{"compound": "Cs3W2N5", "space_group": "I41", "system": "(120) surface", "method": "r2SCAN", "vacuum work function [eV]": 3.14}
{"compound": "Hf5CSb3(11-20)", "space_group": "P63/mcm", "method": "r2SCAN", "vacuum work function [eV]": 4.18}
{"compound": "Zr6N(20-21)", "space_group": "P-31m", "method": "r2SCAN+rVV10", "vacuum work function [eV]": 3.30}
{"compound": "Au2Pd8Te(001)", "space_group": "C2/m", "method": "r2SCAN", "vacuum work function [eV]": 4.75}
{"compound": "Pd6B(101)", "space_group": "C2/c", "method": "PBEsol", "vacuum work function [eV]": 5.21}
{"compound": "Bi3CaBa(110)", "space_group": "Pnna", "method": "r2SCAN+rVV10", "vacuum work function [eV]": 3.55}
{"compound": "Ni3Ga", "space_group": "Pm-3m", "system": "(110) surface", "method": "r2SCAN", "vacuum work function [eV]": 4.34}
{"compound": "GaNi2Y(101)", "space_group": "Pnma", "system": "spin-unpolarized", "method": "r2SCAN+rVV10", "vacuum work function [eV]": 3.09}
{"compound": "ZnIr3(11-20)", "space_group": "P63/mmc", "method": "r2SCAN", "vacuum work function [eV]": 4.98}
{"compound": "Cu2Pt3(0001)", "space_group": "R-3m", "method": "r2SCAN", "vacuum work function [eV]": 5.73}
{"compound": "Sc2BiSe", "space_group": "P63/mmc", "system": "(11-28) surface", "method": "r2SCAN+rVV10", "vacuum work function [eV]": 3.55}
{"compound": "Ga6Pd(110)", "space_group": "Cmcm", "method": "r2SCAN", "vacuum work function [eV]": 4.20}
{"compound": "D019 Ir3W(0001)", "method": "r2SCAN+rVV10", "vacuum work function [eV]": 5.52}
{"compound": "SrMg5Ge2", "space_group": "Immm", "system": "(010) surface", "method": "r2SCAN", "vacuum work function [eV]": 3.00}
{"compound": "Ti2Si(201)", "space_group": "I4/mcm", "method": "LDA", "vacuum work function [eV]": 3.96}
{"compound": "Hf5Tl2N3(01-12)", "space_group": "R-3m", "method": "r2SCAN", "vacuum work function [eV]": 3.46}
{"compound": "BiRhSm(210)", "space_group": "Pnma", "method": "r2SCAN+rVV10", "vacuum work function [eV]": 3.71}
{"compound": "Ni4Fe(010)", "space_group": "Cmmm", "measured": "Ni4Fe (Fm-3m): work function 5 eV", "method": "r2SCAN", "vacuum work function [eV]": 4.70}
{"compound": "ReCrTa2(110)", "space_group": "Fm-3m", "method": "r2SCAN", "vacuum work function [eV]": 4.78}
{"compound": "Ga3Ti2Zr3(21-31)", "space_group": "P63/mcm", "method": "r2SCAN", "vacuum work function [eV]": 4.01}
{"compound": "Ba4InI3", "space_group": "P2/c", "system": "(120) surface", "method": "r2SCAN+rVV10", "vacuum work function [eV]": 2.11}
{"compound": "GaZnAg4(110)", "space_group": "Pnma", "method": "RPBE", "vacuum work function [eV]": 4.05}
{"compound": "Fe7Mo6 μ phase(20-25)", "method": "r2SCAN", "vacuum work function [eV]": 4.42}
{"compound": "Co4Fe(100)", "space_group": "I4/m", "method": "r2SCAN", "vacuum work function [eV]": 4.31}